Calculated properties

Calculations on WCl$_{4}$F + HF → WCl$_{3}$F$_{2}$ + HCl (gas-phase protonolysis) with transition-state theory with Eckart tunneling on r2SCAN-D4//ωB97X-D3(BJ) (remark: the same calculation in ωB97M-V missed its lab check on rates; strong spin-orbit coupling is left out) yield a log10 of the bimolecular rate constant in cm³/(molecule·s) at 100 °C (high-pressure limit) of -11.5, a log10 of the bimolecular rate constant in cm³/(molecule·s) at 200 °C (high-pressure limit) of -11.8, a log10 of the bimolecular rate constant in cm³/(molecule·s) at 300 °C (high-pressure limit) of -12.0 and a log10 of the bimolecular rate constant in cm³/(molecule·s) at 400 °C (high-pressure limit) of -12.1. Calculations on the gas-phase formation of ReCl$_{4}$I and SiH$_{2}$ClI from ReCl$_{5}$ and SiH$_{2}$I$_{2}$ via ligand exchange with transition-state theory with Eckart tunneling on PBE0-D3(BJ)//ωB97X-D3(BJ) (ωB97X-V for some structures) (remark: not checked against measurements; strong spin-orbit coupling is left out) yield a log10 of the bimolecular rate constant in cm³/(molecule·s) at 100 °C (high-pressure limit) of -21.5, a log10 of the bimolecular rate constant in cm³/(molecule·s) at 200 °C (high-pressure limit) of -20.2, a log10 of the bimolecular rate constant in cm³/(molecule·s) at 300 °C (high-pressure limit) of -19.3 and a log10 of the bimolecular rate constant in cm³/(molecule·s) at 400 °C (high-pressure limit) of -18.6. Calculations on the gas-phase ligand exchange Cu(acac)2 + SiCl4 → Cu(acac)Cl + SiCl3OC(CH3)(CHC(CH3)(O)) (acac: acetylacetonate) with transition-state theory with Eckart tunneling on ωB97M-V//ωB97X-D3(BJ) (remark: not checked against measurements) yield a log10 of the bimolecular rate constant in cm³/(molecule·s) at 100 °C (high-pressure limit) of -21.4, a log10 of the bimolecular rate constant in cm³/(molecule·s) at 200 °C (high-pressure limit) of -20.2, a log10 of the bimolecular rate constant in cm³/(molecule·s) at 300 °C (high-pressure limit) of -19.4 and a log10 of the bimolecular rate constant in cm³/(molecule·s) at 400 °C (high-pressure limit) of -18.8. Calculations on the gas-phase abstraction W(CH3)6 + H → W(CH2)(CH3)5 + H2 with transition-state theory with Eckart tunneling on PBE0-D3(BJ)//ωB97X-D3(BJ) (remark: not checked against measurements) yield a log10 of the bimolecular rate constant in cm³/(molecule·s) at 100 °C (high-pressure limit) of -11.8, a log10 of the bimolecular rate constant in cm³/(molecule·s) at 200 °C (high-pressure limit) of -11.5, a log10 of the bimolecular rate constant in cm³/(molecule·s) at 300 °C (high-pressure limit) of -11.3 and a log10 of the bimolecular rate constant in cm³/(molecule·s) at 400 °C (high-pressure limit) of -11.1. Calculations on the gas-phase oxidative addition Ru(cod)(CO)2 + H2O → RuH(cod)(OH)(CO)2 (cod: 1,5-cyclooctadiene) with transition-state theory with Eckart tunneling on PW6B95-D3(BJ)//ωB97X-D3(BJ) (remark: the same calculation in ωB97M-V missed its lab check on rates; may be far slower at low pressure) yield a log10 of the bimolecular rate constant in cm³/(molecule·s) at 100 °C (high-pressure limit) of -26.7, a log10 of the bimolecular rate constant in cm³/(molecule·s) at 200 °C (high-pressure limit) of -24.2, a log10 of the bimolecular rate constant in cm³/(molecule·s) at 300 °C (high-pressure limit) of -22.4 and a log10 of the bimolecular rate constant in cm³/(molecule·s) at 400 °C (high-pressure limit) of -21.1. With transition-state theory with Eckart tunneling on ωB97M-V//ωB97X-D3(BJ), we obtain for the gas-phase abstraction NbH3Cp2 + CH3 → NbH2Cp2 + CH4 (remark: not checked against measurements) a log10 of the bimolecular rate constant in cm³/(molecule·s) at 100 °C (high-pressure limit) of -13.6, a log10 of the bimolecular rate constant in cm³/(molecule·s) at 200 °C (high-pressure limit) of -13.4, a log10 of the bimolecular rate constant in cm³/(molecule·s) at 300 °C (high-pressure limit) of -13.2 and a log10 of the bimolecular rate constant in cm³/(molecule·s) at 400 °C (high-pressure limit) of -13.0. Calculations on the gas-phase protolysis GeCl4 + CH3CH(CH3)OH → GeCl3OCH(CH3)2 + HCl with transition-state theory with Eckart tunneling on r2SCAN-D4//ωB97X-D3(BJ) (remark: the same calculation in ωB97M-V missed its lab check on rates) yield a log10 of the bimolecular rate constant in cm³/(molecule·s) at 100 °C (high-pressure limit) of -22.0, a log10 of the bimolecular rate constant in cm³/(molecule·s) at 200 °C (high-pressure limit) of -20.6, a log10 of the bimolecular rate constant in cm³/(molecule·s) at 300 °C (high-pressure limit) of -19.6 and a log10 of the bimolecular rate constant in cm³/(molecule·s) at 400 °C (high-pressure limit) of -18.9. Calculations on the gas-phase silylation HfI4 + SiH2Cl2 → Hf(SiHCl2)I3 + HI with transition-state theory with Eckart tunneling on ωB97M-V//ωB97X-D3(BJ) (remark: not checked against measurements) yield a log10 of the bimolecular rate constant in cm³/(molecule·s) at 100 °C (high-pressure limit) of -39.2, a log10 of the bimolecular rate constant in cm³/(molecule·s) at 200 °C (high-pressure limit) of -33.9, a log10 of the bimolecular rate constant in cm³/(molecule·s) at 300 °C (high-pressure limit) of -30.4 and a log10 of the bimolecular rate constant in cm³/(molecule·s) at 400 °C (high-pressure limit) of -28.0.